## SrCuPtGe2 in I-4m2
BEEF-vdW results
electronic density of states near the Fermi level (within about 0.4 eV): 0.474 states/eV per atom

## Fe3Co4 in R-3m, Mn replacing Co (Mn_{Co}) (site 2 of 2), 1 in every 16 substituted
DFT-PBEsol results
electronic density of states near the Fermi level (within about 0.4 eV): 0.910 states/eV per atom
spin polarization ratio near the Fermi energy: -42.65 %
total spin magnetic moment of the cell: 59.31 Bohr magnetons
largest on-site spin moment: 2.732 Bohr magnetons

## LaScGa6 in P4/mmm
DFT-r2SCAN results
electronic density of states near the Fermi level (within about 0.4 eV): 0.414 states/eV per atom

## NbNiSi in P4/nmm, In replacing Si (In_{Si}), 1 in every 8 substituted
N12 results
electronic density of states near the Fermi level (within about 0.4 eV): 0.729 states/eV per atom

## Sc4SnN2S in P-6m2, neutral N-on-S antisite, 32-atom cell
DFT-PBEsol results
electronic density of states near the Fermi level (within about 0.4 eV): 0.339 states/eV per atom

## La2PdAgGe2 in P-6m2, neutral vacant Pd site (Va_{Pd}), 24-atom simulation cell
optB88-vdW results
electronic density of states near the Fermi level (within about 0.4 eV): 0.626 states/eV per atom

## delta-Al3Ni2, Hg replacing Al (Hg_{Al}) (11-fold site), 1 in every 18 substituted
DFT-HSE06 results
electronic density of states near the Fermi level (within about 0.4 eV): 0.236 states/eV per atom

## Co5NiS8 in I-4m2
DFT-r2SCAN results
electronic density of states near the Fermi level (within about 0.4 eV): 0.590 states/eV per atom

## AlB2-type BaGa2 in P6/mmm
DFT-HSE06 results
electronic density of states near the Fermi level (within about 0.4 eV): 0.448 states/eV per atom

## L12 VCo3
DFT-HSE06 results
electronic density of states near the Fermi level (within about 0.4 eV): 0.355 states/eV per atom

## Sc12ZrIn3 in P4/mmm, Zn replacing In (Zn_{In}) (site 2 of 2), 1 in every 6 substituted
r2SCAN+D3(BJ)-ATM results
electronic density of states near the Fermi level (within about 0.4 eV): 1.313 states/eV per atom

## MnPd5Si in P4/mmm
DFT-PBEsol results
electronic density of states near the Fermi level (within about 0.4 eV): 0.442 states/eV per atom
spin polarization ratio near the Fermi energy: 20.62 %
largest on-site spin moment: 3.874 Bohr magnetons

## Hf3Zr3TaN8 in R-3m, neutral Hf vacancy, 30-atom cell
r2SCAN+SOC results
electronic density of states near the Fermi level (within about 0.4 eV): 0.209 states/eV per atom

## LaY2InO in P4/mmm, neutral O interstitial, 30-atom cell
r2SCAN+rVV10 results
electronic density of states near the Fermi level (within about 0.4 eV): 0.575 states/eV per atom

## TaSe3 in P21/m, Y substituting for Ta (site 2 of 2), 1 in 8
rVV10 results
electronic density of states near the Fermi level (within about 0.4 eV): 0.235 states/eV per atom

## VNi6In in P4/mmm, neutral In-on-Ni antisite (In_{Ni}) (next to 8 Ni and 4 V), 32-atom simulation cell
r2SCAN-L results
electronic density of states near the Fermi level (within about 0.4 eV): 0.819 states/eV per atom

## SrAuSi in P-6m2, Ga replacing Si (Ga_{Si}), 1 in every 8 substituted
r2SCAN+SOC results
electronic density of states near the Fermi level (within about 0.4 eV): 0.495 states/eV per atom

## Ba2Ga3Si in Fmmm, Al replacing Si (Al_{Si}), 1 in every 4 substituted
DFT-HSE06 results
electronic density of states near the Fermi level (within about 0.4 eV): 0.379 states/eV per atom

## Pd3Au7 in C2/m, neutral vacant Pd site (Va_{Pd}) (next to 10 Au and 2 Pd), 30-atom simulation cell
DFT-HSE06 results
electronic density of states near the Fermi level (within about 0.4 eV): 0.252 states/eV per atom

## Sr3Pd in Cmcm, neutral O at an interstitial site (O_{i}), 24-atom simulation cell
DFT-HSE06 results
electronic density of states near the Fermi level (within about 0.4 eV): 0.529 states/eV per atom

## PaO2 in Fm-3m, Zr replacing Pa (Zr_{Pa}), 1 in every 8 substituted
DFT-HSE06 results
electronic density of states near the Fermi level (within about 0.4 eV): 0.418 states/eV per atom

## LaRhAl4Si2 in P4/mmm, neutral C at an interstitial site (C_{i}), 32-atom simulation cell
HISS+SOC results
electronic density of states near the Fermi level (within about 0.4 eV): 0.198 states/eV per atom

## InNiSn in F-43m, Co substituting for Ni, 1 in 8
DFT-r2SCAN results
electronic density of states near the Fermi level (within about 0.4 eV): 0.405 states/eV per atom

## Sr3PdGa3 in P-1
DFT-r2SCAN results
electronic density of states near the Fermi level (within about 0.4 eV): 0.667 states/eV per atom